formula & symmetry & case & functional & remark & result \\
\hline
InAlP2 & P-4m2 & Rh on In's site & r2SCAN with HSE06 band edges & - & minimum stable charge state -2 e \\
the reaction SiH3Cl* → SiH2Cl* + H* on Si-terminated NbSi2(10-12) precovered with 13.7 Si per nm² & - & 1.53 nm² cell & harmonic transition-state theory on RPBE//rev-vdW-DF2 & the layer has a lower arrangement that the search missed & log10 of the probability of reaction per surface impingement from the gas at 300 °C -10.5 \\
Cl at the asymmetric 61.9° grain boundary (1 -5 5)/(-7 -1 1) (Σ17) in fluorite CoSi2 & - & lowest-energy configuration found, 3.96 solute atoms/nm² & DFT-r2SCAN & not checked against measurements; the solute changed the boundary's structure; counted from an added atom in the bulk, though it's lower there on a host's site; a lower structure may exist & segregation energy from an interstitial site in bulk CoSi2 (negative if bound) (mean per solute atom) -2.56 eV \\
monoclinic HfO2(010) between TiN(001) electrodes & - & Ti atom (bonded to 1 C at 1.95 Å and 5 N at 2.08 to 2.21 Å; bonded to the added C; in the electrode's outer plane) at interstitial C (2.1 Å into the monoclinic HfO2(010) from the electrode's outer plane) in a stack & LAK ΔSCF on r2SCAN geometries & atoms' shifts narrowly missed their lab check; one small model of the interface; the stack has a lower, rebuilt form; includes a wider rearrangement of the stack; atoms move off their sites & Ti 2p chemical shift relative to the same atom in the absence of the defect 0.39 eV \\
zinc blende aluminum antimonide & - & aluminum-site barium & DFT-HSE06 & spin-orbit coupling matters here, and is left out; not checked against measurements & ε(1−/0) − E$_{v}$ 0.68 eV; E$_{c}$ − ε(1−/0) 1.08 eV \\
wurtzite aluminum nitride & P6$_{3}$mc & complex formed by nitrogen-site carbon and aluminum-site germanium, +1 charge state, S = 1/2, symmetry close to Cs & r2SCAN on HSE06 geometries & - & summed spin population Σρ(Al) 0.10 electrons; summed spin population Σρ(C) 0.59 electrons; summed spin population Σρ(Ge) 0.00 electrons; summed spin population Σρ(N) 0.31 electrons \\
BeCu & Pm$\bar{3}$m & under (110)[001] shear, all other stress components relaxed & DFT-PBEsol & - & shear force per unit deformed area at 1.4% shear strain 1.89 GPa; shear force per unit deformed area at 3.5% shear strain 4.65 GPa; shear force per unit deformed area at 7% shear strain 8.93 GPa; shear force per unit deformed area at 10.5% shear strain 12.3 GPa \\
clean m-HfO$_{2}$($\bar{1}$11) & - & one impact of a neutral 25 eV Kr atom, projectile launched perpendicular to the surface, aimed to miss oxygen 1.2 Å deep by 0.80 Å and hafnium 1.2 Å deep by 1.59 Å, 0 K substrate, depths taken from the highest host atom, negative above it & r2SCAN molecular dynamics & one trajectory, not a mean & slab KE at t = 1.3 fs 0.00 eV; slab KE at t = 9.8 fs 0.00 eV; slab KE at t = 18.4 fs 0.00 eV; slab KE at t = 27 fs 0.05 eV; slab KE at t = 35.7 fs 0.96 eV; slab KE at t = 47.2 fs 5.91 eV \\
interstitial H near the interface of orthorhombic HfO2(100) on amorphous SiO2 & - & 6.1 Å into the orthorhombic HfO2 from interface 2, bonded to 1 O at charge +1, bonded to 2 Hf at charge -1 & DFT-HSE06 & one site in one model; its depth differs with its charge & total spin moment in charge state +1 0.00 μ_B; nearest-neighbour distance of the H atom (H–O), q = +1 0.969 Å; IAO partial charge on H (charge state +1) 0.36 e \\
gaseous YCl2(OtBu)⁺ & - & doublet, cation of: (tert-butoxo)dichloroyttrium & ωB97X-D3(BJ) & - & zero-point energy 3.429 eV \\
polar orthorhombic (Pca21) HfO2 with Sc on 6.25% of the cation sites and P on 6.25% of the cation sites & - & stress-free, one quasi-random Hf28Sc2P2O64 cell, uniform polarization reversal with oxygen crossing the cation planes, through Pbcm & HSE06 on r2SCAN+rVV10 geometries & - & computed bandgap (at the transition state) 5.29 eV \\
surface obtained by adding 0.8 HBr units per nm² to clean Si(100) with p(2×2) dimer buckling & - & recoil ejection of H from the surface, single recoil event of 3.687 eV, H knocked outward at 0° to the surface normal, starting 0.63 Å below the highest atom, 1 H-Si bond to the substrate, 1.18 nm² supercell at 0 K & r2SCAN molecular dynamics & - & restoring force on H at 2.14 fs 2.94 eV/Å; restoring force on H at 4.96 fs 2.41 eV/Å; restoring force on H at 9.22 fs 0.78 eV/Å; restoring force on H at 15.28 fs 0.31 eV/Å \\